DFT results

Crystal; System; Method; Remark; TS C···H distance (bond cleavage) [Å]; TS H···O distance (bond formation) [Å]; Imaginary frequency of the transition state (magnitude, rigid slab) [cm-1]; q_ads(TS), net Bader charge [e]; Zero-point energy correction to the forward activation energy [eV]
reaction Ru(chd)* + O* → Ru(cyclo[CH2CHCHCHCHCH])* + OH* on Ru(10-15); chd: 1,3-cyclohexadiene; rev-vdW-DF2; the barrier may be far too high, as the path may not begin at the reactant's lowest pose; 1.50; 1.25; 1370; -0.86; -0.14